First-principles data

We ran HSE06 on substitutional Mg neighboring substitutional Sn in carbon (Fd3̄m, #227) (charge +2, spin 1, about C3v symmetry, nucleus: C with 4 C at 1.52 to 1.55 Å, 2.37 Å from the atom with the most spin, mean of 6 alike) (remark: probably depends on the cell's size) and found that its principal ¹³C hyperfine coupling constant of smallest magnitude is 2.71 MHz, its ¹³C hyperfine principal value A2 (intermediate in magnitude) is 2.88 MHz, its principal ¹³C hyperfine coupling constant of largest magnitude is 7.92 MHz and its core-polarization contribution to the ¹³C isotropic hyperfine coupling constant is -1.76 MHz.
We ran rev-vdW-DF2//r²SCAN+rVV10 on atomic N adsorbed on bare β-Si3N4(10-10) (coverage 0.76 per nm²) (remark: not checked against measurements; a bond of the surface opens) and found that its E_ads (negative for stable adsorption) is -4.41 eV and its E(adsorbate/surface) − E(surface) − ½E(N₂) is 0.75 eV.
We ran r²SCAN+rVV10 on an O atom (bonded to H and C, and to Hf of the surface; donating an H bond to O) of intact adsorbed iPrOH on fluorinated monoclinic HfO2(001), with 7.6 bridging F per nm² (coverage 0.95 per nm²) (remark: one of several forms of this termination; the surface is metastable, as it has a lower form) and found that its O–H bond length is 0.98 Å, its O–C bond length is 1.47 Å, its oxygen–hafnium bond distance to the surface is 2.23 Å, its H-to-acceptor separation in the H bond donated to oxygen is 1.93 Å and its z − z(top heavy atom of the adsorbate-free surface) is 0.9 Å.
When the reaction 1/2 F2(g) → F(surface) on initially unpassivated silver (111) surface with fluorine adsorbed to an areal density of 27.8 atoms/nm² (surface unit cell of 0.86 nm²) is calculated with rev-vdW-DF2//r²SCAN+rVV10 (remark: r2SCAN+rVV10 missed its lab check; a rebuilt layer, which a real surface needn't reach), the ΔEr averaged over coverage from 0 to this value is -2.17 eV and the mean reaction energy between 20.9 nm⁻² and this coverage is -1.97 eV.
We ran PBEsol ΔSCF on r²SCAN+rVV10 geometries on a surface O atom (bonded to 5 Mg, and to W of the adsorbate; 0.3 Å above the adsorbate-free surface's top heavy atom) beside the adsorbed product of the step WF6 → WF5* + F* on bare MgO (100) substrate (at a coverage of 0.71/nm²) (remark: its lab check passed, but had no case like this; the product may have lower forms) and found that its O 1s binding energy (referenced to the vacuum level of the adsorbate-free surface, calibrated to one measured line) is 534.47 eV and its O 1s binding energy shift relative to the substrate peak is 0.43 eV.
We ran HSE06 on an N vacancy with added Cl near the interface of SiO2 on GaN(1-100) (0.5 Å into the GaN from interface 1) (remark: one site in one model; its depth differs with its charge) and found that its net spin magnetic moment in charge state +1 is 1 μ_B, its shortest interatomic distance from the Cl atom to a bonded neighbour, Si, charge state +1 is 2.154 Å, its net atomic charge on the Cl atom from IAO population analysis, charge state +1 is -0.10 e and its maximum on-site spin moment from Hirshfeld partitioning, on Ga, charge state +1 is 0.28 μ_B.
We ran r²SCAN+rVV10 on an O atom (bonded to H and C, and to La of the surface; donating an H bond to O) of intact adsorbed hexafluoroacetylacetone (enol) on hydroxylated hexagonal La₂O₃(0001) (10.0 OH/nm²) (at a coverage of 0.83/nm²) (remark: one of several forms of this termination; the surface is metastable, as it has a lower form; a bond of the surface opens) and found that its O–H bond length is 1.00 Å, its O–C bond length is 1.43 Å, its oxygen–lanthanum bond distance to the surface is 2.83 Å, its H-to-acceptor separation in the H bond donated to oxygen is 1.66 Å and its z − z(top heavy atom of the adsorbate-free surface) is 1.0 Å.
We ran HISS on a C dopant on an Al site neighboring a vacancy on the O sublattice in sapphire (aluminum oxide) (total magnetic moment 0 μB for q = +3 and 1 μB for q = +2, metastable configuration at q = +3) (remark: one charge is never the lowest (negative U); such values missed their lab check) and found that its emission bandwidth at 0 K for electron capture by a center of charge +3 is 0.91 eV and its emission FWHM at 0 K for hole capture in charge state +2 is 1.00 eV.
When Al on Ge's site next to interstitial H in diamond-cubic Ge (Fd-3m) (at the measured lattice, charge 0, Cs symmetry, local vibrational mode: the highest of 5, an asymmetric Ge-H-Al stretch) is calculated with RPBE (remark: the cell may be too small; rough, as the stretch pulls hard on its neighbours), the harmonic vibrational frequency (64-site supercell, single k-point) is 1850 1/cm.
When the reaction O-AlMe2* + H2 → O-AlHMe* + CH4 (co-reactant's ligand exchange; following O-H* + AlMe3 → O-AlMe2* + CH4; the grafted Al is bonded to one O and one OH of the surface) on α-cristobalite SiO₂(101) slab with 4.9 single Si–OH groups per square nanometer of surface (1.63 nm² surface cell) is calculated with HSE06-D3(BJ)//r²SCAN+rVV10, the vacuum-aligned lowest empty level of the slab after reaction and purge of any gaseous product is -1.38 eV.
We ran harmonic transition-state theory on r²SCAN+rVV10//rev-vdW-DF2 on the dissociation of adsorbed IrCl(CO)₃ into adsorbed Ir(CO)₃ and Cl on NH-precovered Ir(111) (5.8 NH per nm²) (1.03 nm² surface supercell) (remark: the same calculation in rev-vdW-DF2 missed its lab check on clean surfaces' barriers; the saddle has no imaginary mode on a rigid slab; may be too fast, as any rise to the separated fragments isn't counted) and found that its log10 γ (reaction probability per gas-phase collision with the surface, no blocking by the layer, 300 °C) is 0.0.
We ran rev-vdW-DF2 on Al(C2H5)(dmap) adsorbed on Al-terminated Ni2Al3(10-11) (dmap: 1-dimethylamino-2-propoxide) (remark: this method missed its lab check) and found that its ΔE_form, energy zero set by solid Al and CH₄, H₂O, NH₃ and H₂ gases is 2.74 eV.
When an O atom (neighbours Ga at 1.79 Å (which has 4 O), In at 2.15 Å (6 O), In at 2.16 Å (6 O); 3.67 Å from the defect) at an O vacancy (charge 0; the missing O was bonded to 1 In and 2 Zn; nearest metals In at 1.2 Å, Zn at 2.3 Å, Zn at 2.4 Å, In at 3.0 Å and Zn at 3.1 Å) in amorphous In-Ga-Zn oxide (In:Ga:Zn = 2:1:3) (1 eV broadening, energy scale calibrated to ZnO's measured peak) is calculated with LAK with a full core hole on r²SCAN geometries (remark: such values missed their lab check; a learned potential made the glass; includes a lasting rearrangement of the glass), the rising-edge energy at 0.25 Mb in the O K-edge absorption spectrum is 531.86 eV, the center of gravity of the O K-edge absorption from 528 to 548 eV is 538.15 eV, the energy position of peak 1 of 3 in the O K-edge X-ray absorption near-edge structure is 534.0 eV, the O K-edge absorption peak energy (2nd of 3 peaks) is 537.4 eV and the O K-edge absorption peak energy (3rd of 3 peaks) is 539.2 eV.
We ran DD-PBE0 on HSE06 geometries on an As dopant on a N site neighboring a F dopant on a N site in gallium nitride (charge +1, spin 1/2, about C1 symmetry, nucleus: As with 4 Ga at 2.27 to 2.31 Å, part of the defect, 2.28 Å from the atom with the most spin) (remark: this charge is never the stable one; the isotropic part lacks core polarization) and found that its A_iso(⁷⁵As) is 29.0 MHz and its ⁷⁵As anisotropic hyperfine constant b (A∥ = a + 2b) is 10.7 MHz.
We ran optB88-vdW//rev-vdW-DF2 on N(CH3)2 adsorbed on Al/Rh-terminated RhAl(110) precovered with 11.9 Al per nm² (1.01 nm² cell) (remark: the same calculation in rev-vdW-DF2 missed its lab check on clean surfaces) and found that its formation energy taking CH₄(g), NH₃(g) and H₂(g) as reference states is 0.31 eV and its change in adsorption energy relative to the clean surface (positive = weaker binding) is -0.98 eV.
When an Os dopant on an Al site in aluminum nitride (charge -2, spin 3/2, about C3v symmetry, nucleus: N with 3 Al at 1.83 Å and 1 Os at 2.21 Å, 2.21 Å from the atom with the most spin, mean of 3 alike) is calculated with r²SCAN on HSE06 geometries (remark: in a test radical the isotropic part was over 25% off the all-electron value), the ¹⁴N isotropic hyperfine coupling constant is 6.84 MHz and the dipolar hyperfine coupling T of ¹⁴N (A∥ = A_iso + 2T) is 0.76 MHz.
When N₂O on the Ru(0001) surface at a trimethylenemethane precoverage of 2.9 nm⁻² (1.02 nm² cell, tmm: trimethylenemethane) is calculated with r²SCAN+rVV10//rev-vdW-DF2 (remark: the same calculation in rev-vdW-DF2 missed its lab check on clean surfaces; an adsorbed state may be short-lived), the change in adsorption energy relative to the clean surface (positive = weaker binding) is 0.16 eV.
We ran r²SCAN-D4/SMD//B3LYP-D4 on hydrolysis of the Si–O bond in SiF₃-OGa(OH)₂(H₂O) (gallium silicate cluster model) by water in aqueous solution (extra explicit H2O: 3, medium: pure water, mechanism: associative) (remark: this method missed its lab check; the metal has fewer neighbors than in many solids, so may react far more easily than its film; the metal may hold too few waters; forms with a further bridge, which can be much lower, were left out) and found that its ΔG‡ at 25 °C (maximum rise in G from the reactants or any prior minimum) is 37.9 kJ/mol and its log₁₀(k_TST/s⁻¹) per bond (pure H₂O, 25 °C) is 6.2.
When Si:Hf₀.₂₅Zr₀.₇₅O₂ in the antipolar Pbca phase, 3.12 cation% Si (fully relaxed Zr₂₄Hf₇SiO₆₄ supercell, one special quasi-random structure) is calculated with r2SCAN (remark: not checked against measurements), the shortest lattice parameter of the pseudocubic cell is 5.025 Å, the intermediate pseudo-cubic cell parameter is 5.089 Å and the longest pseudocubic lattice parameter is 5.242 Å.
We ran r²SCAN+rVV10 on a surface O atom (bonded to 2 Zr, and to Mg of the adsorbate; level with the adsorbate-free surface's top heavy atom) beside intact adsorbed MgCp2 on bare m-ZrO₂(1̄11) surface (at a coverage of 0.75/nm²) (remark: partly dissociated, with a bond stretched by over 18%) and found that its shortest O–Zr bond is 2.06 Å, its O-Zr bond length (max) is 2.08 Å and its O–Mg(ads) bond length is 1.92 Å.
When one rhodium atom incorporated in delta-phase Ni₂Si at the nickel lattice site 3.8 Å below the (100) surface terminated by nickel (lattice constants ordered b < a < c) is calculated with BEEF-vdW on rescaled rev-vdW-DF2 geometries (remark: the same calculation in rev-vdW-DF2 missed its lab check on pure metals; the clean slab may be magnetic), the E_f(Rh_Ni) vs. solid Rh and FM bulk Ni is -0.22 eV.
We ran HSE06 on a Rh dopant on a Ge site in rutile germania (P4₂/mnm, #136) (charge +1, spin 1, about D2h symmetry, nucleus: O with 2 Ge at 1.90 to 1.91 Å and 1 Rh at 1.92 Å, 1.92 Å from the atom with the most spin, mean of 2 alike) and found that its local p-channel spin population (PAW-sphere projection) is 0.084 electrons.
We ran r²SCAN+rVV10 on Mo(110)-supported Nb6 cluster (no reaction with the surface) (remark: this method missed its lab check) and found that its energy of the heaped or upright form relative to the flat-lying form is 1.63 eV.
When an O atom (bonded to 3 In and 1 Ga; 2.59 Å from the defect) at an O vacancy with one H 3.6 Å away (charge -1; as H on metal; the missing O was bonded to 2 In and 1 Zn; the metals nearest to the vacant site are Zn at 1.4 Å, Ga at 1.5 Å, In at 2.4 Å, Zn at 2.9 Å and Zn at 3.5 Å) in amorphous InGaZnO4 (cooled at 3 K/ps) is calculated with HSE06 on r²SCAN geometries (remark: such values missed their lab check; a learned potential made the glass; metals trap two of the electrons, and in HSE06 such forms are almost never as stable as charge +1), the ¹⁷O QCC (C_Q) is -2.26 MHz.
We ran r2SCAN on an O atom (bonded to 1 Ga and 2 Zn; 2.94 Å from the defect) at interstitial H (charge -1; as H on metal; nearest metals Zn at 1.7 Å, Ga at 1.7 Å, Ga at 2.7 Å, Zn at 2.8 Å and Zn at 3.1 Å) in amorphous Ga-Zn mixed oxide with a molar Ga-to-Zn ratio of 1:2 (remark: such values missed their lab check; a learned potential made the glass; usually not the lowest form at this charge) and found that its ¹⁷O QCC (C_Q) is 4.13 MHz and its electric-field-gradient (EFG) asymmetry η is 0.45.
We ran HSE06 on C interstitial defect in the vicinity of the nitrided SiO₂/4H-SiC{0001} polar-face interface (0.6 Å into the amorphous SiO2 from interface 2, the C face, (000-1), of 4H-SiC against nitrided SiO2, bonded to 1 N + 1 O + 1 Si at charge +2, bonded to 1 N + 1 O + 2 Si at charge -2) (remark: one site in one model; one charge is only metastable; includes a wider rearrangement of the stack; this method missed its lab check) and found that its thermodynamic charge-state transition energy (+2/0) measured from the valence band top of 4H-SiC is -0.16 eV, its +2/0 transition level below the CBM of 4H-SiC is 3.30 eV, its trap energy ET − EV for the +2/0 transition, with respect to the a-SiO₂ valence band is 2.11 eV, its depth of the (+2/0) defect level below the conduction band edge of amorphous SiO₂ is 5.36 eV, its thermodynamic charge-state transition energy (-1/-2) measured from the valence band top of 4H-SiC is 3.58 eV and its -1/-2 transition level below the CBM of 4H-SiC is -0.45 eV.
We ran r2SCAN on a Zn atom (with a share of the trapped electrons; neighbours O at 2.01, 2.07 and 2.16 Å; nearest metal Zn at 2.44 Å; 1.72 Å from the defect) at an O vacancy (charge 0; the missing O was bonded to 4 Zn; nearest metals Zn at 1.5 Å, Zn at 1.7 Å, Zn at 2.4 Å, Zn at 2.9 Å and Zn at 3.0 Å) in amorphous Ga-Zn mixed oxide with a molar Ga-to-Zn ratio of 1:5 (remark: a learned potential made the glass; includes a lasting rearrangement of the glass) and found that its excess s-electron population in the atomic sphere over that of the same atom in the absence of the defect is 0.09.
We ran r²SCAN + T-matrix on Co on C's site in 4H-SiC (P63mc) (4H polytype, quasi-cubic (k) C site, charge +1, Co relaxed off the site, like an interstitial beside a vacancy) (remark: not checked against measurements; the defect's scattering is probably a little low; a charged defect's resonance can depend on the cell's size) and found that its lowest resonant phonon-scattering frequency, sharp or broad, from the scattering phase shifts is 3.2 THz.
We ran HSE06 ΔSCF on r²SCAN+rVV10 geometries on a surface As atom (bonded to 3 Ga, and to B of the adsorbate; 0.2 Å below the adsorbate-free surface's top heavy atom) beside intact adsorbed BF3 on bare GaAs (110) substrate (at a coverage of 0.74/nm²) (remark: its lab check passed, but had no case like this) and found that its As 3d5/2 binding energy shift relative to the substrate peak is 0.15 eV.
We ran LAK on r²SCAN geometries on an O atom (bonded to 3 In and 1 Zn; 2.75 Å from the defect) at interstitial H (charge +1; as a hydroxyl; nearest metals In at 2.6 Å, In at 2.7 Å, In at 2.8 Å, Zn at 3.0 Å and In at 3.1 Å) in amorphous In-Zn mixed oxide with a molar In-to-Zn ratio of 1:1 (remark: such values missed their lab check; a learned potential made the glass) and found that its ¹⁷O QCC (C_Q) is -3.05 MHz.
When an extra Co atom in amorphous Hf2Si2O5N2 (charge +2, Fermi level at mid-gap, mean over cells' lowest sites) is calculated with DD-PBE0 on r²SCAN geometries (remark: not checked against measurements; a learned potential made the glass), the solution energy with a gas-phase Co atom as reference is -3.14 eV.
When an As_2O≡Ga• centre near the interface of Al₂O₃ on cation-terminated In₀.₅Ga₀.₅As(001) (0.5 Å into the In0.5Ga0.5As from interface 2, the lower cation-terminated (001) face of In0.5Ga0.5As against Al2O3, total charge 0, reaction: among the atoms of Ga-H + HCl, a step that breaks Ga-H, Al-O, Al-O and O-H and forms Ga-Cl, In-Cl and H-H) is calculated with r²SCAN+rVV10 (remark: one path at one site in one model; the start was held apart, and is no minimum; the path dips below its start; the start differs between HSE06 and r2SCAN; not checked against measurements), the energy difference between final and initial states, E_f − Ei is -1.82 eV.